Calculated properties

- Na2AgBiSb2 in P-4m2, No. 115: PET-MAD-S 1.6 (machine-learned potential) (remark: doubtful: it relaxed to a cell whose proportions differ from the given one's by over 8%; without LO-TO splitting) highest phonon wavenumber at q = 0 (without LO–TO splitting) 146 cm⁻¹
- W3Mo5N8 in P-3m1: PET-OMAD-S (machine-learned potential) (remark: without LO-TO splitting) highest phonon wavenumber at q = 0 (without LO–TO splitting) 650 cm⁻¹
- NiCo2Sn2 in P3m1, No. 156: MACE-MPA-0 (machine-learned potential) (remark: without LO-TO splitting) highest phonon wavenumber at q = 0 (without LO–TO splitting) 258 cm⁻¹
- Pb3ZrNb2O9 in Pm, No. 6: MACE-MPA-0 (machine-learned potential) (remark: without LO-TO splitting) highest phonon wavenumber at q = 0 (without LO–TO splitting) 670 cm⁻¹